First-principles data

We ran PBEsol on tetragonal PtCoMn (I4mm) and found that its net magnetic moment is 0.0 μB/atom. We ran PBEsol on rhombohedral V3Al3P8 (R3) and found that its net magnetic moment is 0.6 μB/atom. When orthorhombic NiCo5Fe6 (Pmmm) (strained +4.5% in shear between [010] and [100]) is calculated with PBE, the net magnetic moment is 2.1 μB/atom. We ran PBE+U on orthorhombic Fe7BaO9 (Pmm2) and found that its net magnetic moment is 0.2 μB/atom. When rhombohedral MnCO3 (manganous carbonate) (R-3c) (fixed ZnCO3 cell) is calculated with PBEsol+U, the net magnetic moment is 1.0 μB/atom. When RbCoSnF7 (Cmcm) is calculated with r2SCAN, the net magnetic moment is 0.0 μB/atom. When Gd2CuO4 (I4/mmm) is calculated with PBEsol, the net magnetic moment is 2.0 μB/atom. We ran PBEsol on tetragonal MnYSi (P4/nmm) and found that its net magnetic moment is 0.6 μB/atom. When cubic MnSe (manganese monoselenide) (F-43m) (AFM, alternating (001) planes) is calculated with r2SCAN, the net magnetic moment is 0.0 μB/atom. We ran PBE on Ni (Fm-3m) and found that its net magnetic moment is 0.6 μB/atom. In experiments on it, the saturation moment per atom is 0.6 μB (bulk). We ran PBEsol on Co2CuAl2 (R3m) (on the lattice of Ag2CuAl2) and found that its net magnetic moment is 0.7 μB/atom. We ran PBE on orthorhombic RhMn2La2Si5 (Ibam) and found that its net magnetic moment is 0.4 μB/atom.